First-principles data

At the r2SCAN+rVV10 level, rubidium silver bromide (Rb$_2$AgBr$_3$) [Pnma] shows an average effective mass m* of the heavier charge carrier relative to that of the lighter one of 22.16.